Task: estimate the ωB97M-V//ωB97X-D3(BJ) result for the gas-phase dissociation NbF5(PMe3)⁻ → NbF4(PMe3)⁻ + F (remark: not checked against measurements).
Answer: D(0 K) 5.84 eV

Task: estimate the ωB97M-V//ωB97X-D3(BJ) result for the gas-phase dissociation ZrH(iPr)3⁺ (rearranged) → ZrH(iPr)2⁺ (rearranged) + iPr (remark: not checked against measurements).
Answer: D(0 K) 1.04 eV

Q: What does ωB97M-V//ωB97X-D3(BJ) give for Cl⁺ elimination from PCl2(NiPr2)⁺ in vacuum to yield PCl(NiPr2) (remark: not checked against measurements; the ion is at best metastable)?
A: The D(0 K) is 8.16 eV.

Q: What does ωB97M-V//ωB97X-D3(BJ) give for the gas-phase dissociation GaMe3(py)⁺ → GaMe3 + pyridine⁺ (py: pyridine) (remark: not checked against measurements)?
A: The D(0 K) is 2.45 eV.